{"compound": "RbBaSb", "space_group": "P63/mmc", "system": "(0001) surface", "method": "r2SCAN", "surface energy [J/m2]": 0.29}
{"compound": "Ba3Bi4O12", "space_group": "Im-3m", "system": "(411) surface", "method": "r2SCAN+rVV10", "surface energy [J/m2]": 1.01}
{"compound": "Cs4Si4Te3Se7", "space_group": "P213", "system": "(111) surface", "method": "r2SCAN+rVV10", "surface energy [J/m2]": 0.18}
{"compound": "InGe2P", "space_group": "Cm", "system": "(100) surface", "method": "r2SCAN+rVV10", "remark": "may be polar", "surface energy [J/m2]": 0.84}